Calculated properties

DFT-PBEsol predicts that Ac2CrAlO6 in P4/mmm (remark: not the ground state; without LO-TO splitting) has a highest phonon wavenumber at q = 0 (without LO–TO splitting) of 714 1/cm. DFT-r2SCAN gives NbCu3 in Pm-3m (remark: doubtful) a mean atomic volume of 14 Å³ per atom. BEEF-vdW gives Ca2MgCu2 in Immm a formation energy from the elements of -0.2 eV/atom. DFT-PBEsol predicts that hexagonal delafossite ScCuO2 has a CBM effective mass of 1.01 m₀. r2SCAN+D3(BJ) predicts that SNF in P-421c (at 1 GPa) (remark: doubtful: two programs disagree under rev-vdW-DF2) has a mean atomic volume of 13 Å³ per atom. DFT-PBEsol gives Sr2Cu2O5 in Pbam (uniaxially strained by -1.2% along [100]) a near-Fermi-level density of states (DOS, window half-width ≈ 0.4 eV) of 0.565 states/eV per atom, an energy difference ΔE with respect to the unstrained lattice of 0.747 meV per atom and a uniaxial stress (+ tensile, − compressive) of -1.643 GPa. BEEF-vdW predicts that CrWTiHf2N5 in Imm2 (remark: doubtful: it includes the strain energy of another functional's geometry) has a formation energy from the elements of -1.0 eV/atom. DFT-r2SCAN predicts that Hf2ReMn3 in R-3m has a formation energy from the elements of -0.2 eV/atom.